Crystal & Space group & System & Method & Remark & Result \\
\hline
Os4 S1 Sb4 Te3 & P1, no. 1 & - & MS-PBEl & doubtful: it includes the strain energy of another functional's geometry & formation energy -0.1 eV/atom \\
N3 Ti2 Zr1 & I4/mmm, no. 139 & neutral Ti vacancy defect, pure-element reservoirs, 30-atom supercell & PBEsol & - & formation energy 3.1 eV \\
Ca5 S8 Y3 & R-3m, no. 166 & - & LDA & - & density of states within about 0.4 eV of the Fermi level 0.269 states/eV per atom \\
Al4 Ni5 Zr1 & P4/mmm, no. 123 & (110) facet, 8.2 Å thin film & r²SCAN+rVV10 & - & work function 4.5 eV \\
Ag2 Ba1 Se2 Si1 Te2 & Fmm2, no. 42 & (110) facet, 3.6 Å thin film & HSE06 & - & electron affinity 3.3 eV \\
Ga4 In1 P5 & R3m, no. 160 & (11-20) facet, 5.9 Å thin film & PBEsol & - & calculated band gap 0.4 eV \\
Bi2 Fe4 O8 S1 & Pm, no. 6 & two widely spaced dopants & r²SCAN+rVV10 & not the ground state & net spin moment of the cell 40 μB; largest spin moment on one atom 4.013 μB \\
HfV3C4 & R-3m & (11-20) surface, 4.5 Å film & PBEsol & - & surface energy 3.5 J/m2 \\
Pb3Zr2TiO9 & P3m1 & neutral O vacancy (next to 1 Ti and 1 Zr), 30-atom cell & HSE06 & - & calculated widest gap near the Fermi level 1.878 eV; calculated gap between filled and empty levels 1.183 eV \\
cesium strontium bromide & R3c, no. 161 & (11-20) facet, 12.5 Å thin film & r2SCAN & doubtful: it includes the strain energy of another functional's geometry & surface energy 0.2 J/m2 \\
SrAgSi & P63/mmc & Ge substituting for Si, 1 in 8 & r2SCAN & - & lattice constant a 4.346 Å; lattice constant c 9.305 Å; mean distance from the doped site to its 3 nearest neighbours 2.566 Å; change in volume per atom 0.407 % \\
Ge4 Ni4 Pd3 & Imm2, no. 44 & Sb substitutional on Ge (9-fold site), 1 of 12 replaced & PBEsol & - & substitution energy 0.7 eV \\
Au7 Cu1 Pd1 & P312, no. 149 & - & r2SCAN & - & volume 17 Å³/atom \\
Ba1 Mo1 O6 Sb1 & P312, no. 149 & neutral native Ba interstitial, pure-element reservoirs, 27-atom supercell & SCAN & doubtful: it includes the strain energy of another functional's geometry & formation energy 1.7 eV \\
Cd2 O1 S1 & Pnma, no. 62 & Zn substitutional on Cd (4-fold site), 1 of 16 replaced & PBEsol & - & calculated gap between filled and empty levels 0.119 eV \\
In2 Sb1 Se1 & C2/m, no. 12 & - & r2SCAN & - & bulk modulus 58 GPa \\